DFT results

* TbS3H3 (P6_3/m, #176), (10-10) facet: DFT-r2SCAN (remark: 4f levels left out) IP 5.96 eV
* NaAg2Mg2Ga3S8 (Pc), (010) surface: DFT-r2SCAN IP 6.11 eV
* InGa3Sb3As (Pmn21), (210) surface: DFT-r2SCAN IP 4.78 eV
* copper(II) metavanadate (CuV2O6) (P-1, #2), (010) facet: DFT-r2SCAN IP 8.20 eV